formula; space group; case; theory; work function [eV]
ZnVSF5 (010); P-1; outermost layer 2 F (out of 3 F), subsurface V; DFT (r2SCAN); 6.37
SrLa3O4Se3 (013); Amm2; outermost layer 2 O, subsurface Se; DFT (r2SCAN); 4.17
Sr5AgGa2 (001); I4/mcm; outermost layer Ag, subsurface 2 Sr; DFT (r2SCAN); 2.86
Co2TiGe (111); Fm-3m; outermost layer half a plane of Ti, subsurface Co; DFT (r2SCAN); 3.22